{"compound": "gas-phase reaction [CdI2]2 → 2 CdI2", "method": "r2SCAN-D4//PBE0-D3(BJ)", "remark": "not checked against measurements", "enthalpy of dissociation at 298 K [kJ mol⁻¹]": 82.2}
{"compound": "gas-phase reaction [GaH2(OH)]2 → 2 GaH2(OH)", "method": "CCSD(T)//PBE0-D3(BJ)", "remark": "not checked against measurements", "enthalpy of dissociation at 298 K [kJ mol⁻¹]": 181.7}
{"compound": "gas-phase reaction [Y(NCO)3]2 → 2 Y(NCO)3", "method": "r2SCAN-D4//PBE0-D3(BJ)", "remark": "not checked against measurements; the dimer is a loose pair", "enthalpy of dissociation at 298 K [kJ mol⁻¹]": 224.1}
{"compound": "gas-phase reaction [GaMe2(NEtMe)]2 → 2 GaMe2(NEtMe)", "method": "ωB97M(2)//PBE0-D3(BJ)", "remark": "not checked against measurements", "enthalpy of dissociation at 298 K [kJ mol⁻¹]": 192.1}
{"compound": "gas-phase reaction [InH2(NH2)]2 → 2 InH2(NH2)", "method": "r2SCAN-D4//PBE0-D3(BJ)", "remark": "not checked against measurements", "enthalpy of dissociation at 298 K [kJ mol⁻¹]": 209.4}
{"compound": "gas-phase reaction [GaMe2Et]2 → 2 GaMe2Et", "method": "ωB97M(2)//PBE0-D3(BJ)", "enthalpy of dissociation at 298 K [kJ mol⁻¹]": 26.2}
{"compound": "gas-phase reaction [VCl4]2 → 2 VCl4", "method": "ωB97M-V//PBE0-D3(BJ)", "remark": "not checked against measurements; spin-contaminated; a ground state's spin is unsure; the dimer is a loose pair", "enthalpy of dissociation at 298 K [kJ mol⁻¹]": 11.4, "Gibbs energy change on reaction at 298 K and 1 bar [kJ mol⁻¹]": -33, "Gibbs energy change on reaction at 500 K and 1 bar [kJ mol⁻¹]": -68, "Gibbs energy change on reaction at 700 K and 1 bar [kJ mol⁻¹]": -104}
{"compound": "gas-phase reaction [ScF3]2 → 2 ScF3", "method": "ωB97M(2)//PBE0-D3(BJ)", "remark": "not checked against measurements", "enthalpy of dissociation at 298 K [kJ mol⁻¹]": 247.0}
{"compound": "gas-phase reaction [Lu(OMe)3]2 → 2 Lu(OMe)3", "method": "CCSD(T)//PBE0-D3(BJ)", "remark": "not checked against measurements", "enthalpy of dissociation at 298 K [kJ mol⁻¹]": 289.7}
{"compound": "gas-phase reaction [Zn(OEt)2]2 → 2 Zn(OEt)2", "method": "ωB97M-V//PBE0-D3(BJ)", "remark": "not checked against measurements", "enthalpy of dissociation at 298 K [kJ mol⁻¹]": 172.0, "Gibbs energy change on reaction at 298 K and 1 bar [kJ mol⁻¹]": 115, "Gibbs energy change on reaction at 500 K and 1 bar [kJ mol⁻¹]": 74, "Gibbs energy change on reaction at 700 K and 1 bar [kJ mol⁻¹]": 35}
{"compound": "gas-phase reaction [ZnFCl]2 → 2 ZnFCl", "method": "r2SCAN-D4//PBE0-D3(BJ)", "remark": "not checked against measurements", "enthalpy of dissociation at 298 K [kJ mol⁻¹]": 134.9}
{"compound": "gas-phase reaction Cu2(iPr-amd)2 → 2 Cu(iPr-amd)", "system": "iPr-amd: N,N'-diisopropylacetamidinate", "method": "ωB97M(2)//PBE0-D3(BJ)", "remark": "not checked against measurements", "ΔH_diss(298 K) [kJ mol⁻¹]": 442.3}